copper nickel tin oxide (Cu<sub>2</sub>NiSnO<sub>4</sub>) (P2/m)
functional: PBEsol+SOC
total magnetic moment per atom: 0.2 μ_B/atom

SbS (P-3m1), +2.25% [11-20]/[0001] shear strain
functional: PET-OMat-S+D3(BJ) (machine-learned potential)
lowest optical phonon frequency at Γ (imaginary shown as negative): 16.61 1/cm